[PBEsol ΔSCF on r2SCAN+rVV10 geometries] clean RuAl(110) surface, surface Ru atom (bonded to 6 Al and 4 Ru, and to Al of the adsorbate; level with the adsorbate-free surface's top heavy atom) beside intact adsorbed AlHMe2, surface coverage 1.00 nm⁻² (remark: its lab check passed, but had no case like this; partly dissociated, with a bond stretched by over 18%; at best metastable, as a reacted form is lower): ΔEB(Ru 3d5/2) relative to the substrate line = -0.12 eV